First-principles data

When a tin substitutional on gallium (site 1 of 5) in Ga₅InP₂As₄ [Pmm2] (site fraction 1/10) is calculated with r²SCAN, the unit-cell edge length a is 4.076 angstrom, the unit cell dimension b is 4.050 angstrom, the cell parameter along the c axis is 17.04 angstrom, the mean dopant-site bond length (CN = 4) is 2.562 angstrom and the change in cell volume per atom is 2.999 %.
When a nitrogen substitutional on oxygen (next to 2 Sc, 1 V and 1 Zn) in VZnScO₄ [Imma] (site fraction 1/16) is calculated with HSEsol, the total spin moment per cell is 7 Bohr magnetons and the highest spin moment of any atom is 1.637 Bohr magnetons.
When Hf₂AsP [P6₃/mmc] is calculated with PET-MAD-S 1.6 (machine-learned potential) (remark: without LO-TO splitting), the highest phonon wavenumber at q = 0 (without LO–TO splitting) is 389 1/cm.
We ran rVV10 on a niobium substitutional on tantalum in WTaS₄ [Pmmn] (site fraction 1/4) and found that its substitution energy is -0.06 eV.
We ran HISS on GaV₂C [P6₃/mmc] and found that its near-Fermi-level density of states (DOS, window half-width ≈ 0.4 eV) is 0.420 states/eV per atom.
When a thin (100)-oriented layer of In₃Ru (≈7 Å thick, In → Cd substitution at the outermost In sites) is calculated with HSEsol+SOC, the work function is 3.81 eV.
We ran r²SCAN on PtY₂Si [Amm2] and found that its near-Fermi-level density of states (DOS, window half-width ≈ 0.4 eV) is 0.580 states/eV per atom.
We ran HSE on the (101) surface of V4MoMn5 [P4/mmm] (11.2 Å film) and found that its near-Fermi-level density of states (DOS, window half-width ≈ 0.2 eV) is 0.328 states/eV per atom.
We ran GGA-PBEsol on the (100) surface of Mg2Zn3Te5 [I-4m2] (8.8 Å film) and found that its IP is 5.44 eV.
When the (100) surface of Nb6VPd [I4/mmm] (6.9 Å film) is calculated with r2SCAN+SOC (remark: doubtful: it includes the strain energy of another functional's geometry), the surface formation energy is 2.29 J/m^2.
We ran GGA-PBEsol on the (101̄1) facet of quartz-type germanium dioxide (6.9 Å thick film) and found that its IP is 7.72 eV.
When AlNi₂Ti₂ [P4/mbm] is calculated with GGA-PBEsol, the average volume per atom is 13.6 Å^3/atom.